First-principles data

When the etch step (*O)2SiF2 + Cl(g) → (*O)SiClF2 + *O• (Cl• breaking the Si-O back bond, from the Si side; once the site has reacted with 1 HF) on α-cristobalite SiO2(101) with an F coverage of 4.9 nm⁻² (1.63 nm² cell) is calculated with HSE06-D3(BJ)//r²SCAN+rVV10 with a CCSD(T) cluster correction (remark: this method missed its lab check on barriers; semilocal DFT tends to lower or remove radicals' barriers; without the halogen atom's spin-orbit coupling), the transition-state energy relative to the separated reactants is 1.94 eV.
We ran r²SCAN+rVV10 on the reaction Si-O + HCl → Si-Cl + H-O of one molecule with one Si-O bond in Hf2Si2O5N2 in non-crystalline form (at one 1.6 Å bond picked for a low transition state and for a low product, with the attacked Si bonded to 3 O and 1 N, and the leaving O to 1 Si and 1 Hf at an angle of 137° to the bond) (remark: barely checked against measurements; a learned potential made the glass; probably about 0.2 eV too low, to judge by coupled cluster on molecules; the search is unsure in glasses with a metal; the attacked bond doesn't fully break; a higher saddle may lie on the way) and found that its TS energy (relative to the isolated molecule and bare glass) is 0.52 eV.